DFT results

Ca dopant in Al9Ga27N36 by HSE06 multiphonon capture (equal parabolas, linear coupling) plus radiative capture => log10 of the hole capture coefficient -6.08 cm³/s
Mg in Al30In6N36 by HSE06 multiphonon capture (equal parabolas, linear coupling) plus radiative capture => log10 of the hole capture coefficient -5.33 cm³/s
Cd dopant in Al13Ga23N36 by VASP (PBE+U) => log10 of the hole capture coefficient -7.29 cm³/s, luminescence energy 2.88 eV
Cd dopant in Al8Ga28N36 by VASP (PBE+U) => log10 of the hole capture coefficient -7.23 cm³/s, radiative electron capture coefficient 0.478 10⁻¹³ cm³/s